1. tetragonal CuZn2GaTe4 (copper zinc gallium telluride) in I-42m: DFT (r2SCAN) density ρ 5.75 g cm⁻³, formation energy ΔEcp relative to the most competing phases 5 meV/atom, crystal binding energy relative to isolated atoms 2.79 eV/atom
2. (011)-oriented triclinic Br4Pd4Te3 surface in P-1: HSE06, as a correction to r2SCAN+rVV10 HSE06 E_vac − E_VBM at the most stable surface 6.43 eV, HSE06 electron affinity 5.07 eV
3. tetragonal Nb3Si (niobium silicide) in I-4, (101) surface: DFT (r2SCAN) surface energy γ 2.47 J m⁻²
4. (110)-oriented orthorhombic Br2CdCl2Tl2 surface in Ama2: r2SCAN+rVV10 surface energy γ 0.25 J m⁻²
5. monoclinic tantalum triselenide in P21/m: r2SCAN+rVV10 E_form -0.76 eV/atom
6. rhombohedral Pb4SnS5 (lead tin sulfide) in R-3m: r2SCAN+rVV10 atomic volume 25.8 Å³/atom
7. orthorhombic intermetallic Ca3Pd2Cu in Pnma: DFT (r2SCAN) magnetic moment 0.00 Bohr magnetons per atom
8. orthorhombic intermetallic PaAl4 in Imma: DFT (r2SCAN) density ρ 5.97 g cm⁻³, formation energy ΔEcp relative to the most competing phases -1 meV/atom, crystal binding energy relative to isolated atoms 4.37 eV/atom, total density of states (TDOS) at EF 0.93 per eV per atom
9. Y4TeS2 in R-3m: DFT (r2SCAN) atomic volume 25.7 Å³/atom
10. monoclinic Ca7InV8O16 (calcium indium vanadium oxide) in C2: hybrid DFT (HSE06) theoretical energy gap 1.87 eV
11. cubic ordered CdTe0.875Se0.125 in F-43m: r2SCAN+rVV10 shear modulus 14 GPa, elastic modulus 37 GPa
12. (111)-oriented cubic intermetallic Sc2OsIr surface in Fm-3m: DFT-PBEsol surface energy γ 2.41 J m⁻²
13. trigonal Sc2TiN3 (scandium titanium nitride) in P-3m1: r2SCAN+rVV10 E_form -2.18 eV/atom
14. rhombohedral BiFeO6SrTi in R3: hybrid DFT (HSE06) theoretical energy gap 3.67 eV
15. (10-10)-oriented hexagonal intermetallic Sc5Pb3 surface in P63/mcm: DFT-PBEsol work function 4.38 eV
16. Zr24P8H in P2: r2SCAN+rVV10 density ρ 6.44 g cm⁻³, formation energy ΔEcp relative to the most competing phases 3 meV/atom, crystal binding energy relative to isolated atoms 6.24 eV/atom, total density of states (TDOS) at EF 0.67 per eV per atom